diamond cubic Si in Fd3̄m, #227, cobalt–carbon defect pair (Coᵢ–C_Si), charge 0, spin 1/2, about C2v symmetry, nucleus: Si with 4 Si at 2.36 to 2.44 Å, 4.7 Å from the atom with the most spin, mean of 2 alike | DFT-HSE06 (remark: the isotropic part lacks core polarization) | ²⁹Si principal hyperfine coupling constant (smallest in magnitude) 8.54 MHz | ²⁹Si A-tensor principal component of second-largest magnitude 8.77 MHz | silicon-29 hyperfine interaction along the principal axis of strongest coupling 8.86 MHz